Simulation summary

Formula  Case  Method  Remark  Result
amorphous 2:1:1 indium-gallium-zinc oxide  O atom (bonded to 4 In; 3.77 Å from the defect) at interstitial H (charge -1; as a hydroxyl; nearest metals Ga at 2.4 Å, Ga at 2.7 Å, In at 2.7 Å, Ga at 2.8 Å and Ga at 3.1 Å)  DFT (r2SCAN)  such values missed their lab check; a learned potential made the glass; the structure isn't a minimum in HSE06; it may ionize in a larger cell; metals trap two of the electrons, and in HSE06 such forms are almost never as stable as charge +1  ¹⁷O C_Q -2.26 MHz; asymmetry parameter η of the electric field gradient tensor 0.72
rearranged bare (010)-oriented beta-Ga2O3 surface that has adsorbed 7.3 × 10¹⁴ HF molecules/cm²  surface unit cell of 1.37 nm²  HSE06//r2SCAN+rVV10  a rebuilt layer, which a real surface needn't reach  shift of the vacuum level from the unmodified surface, relative to the potential deep in the slab 0.23 eV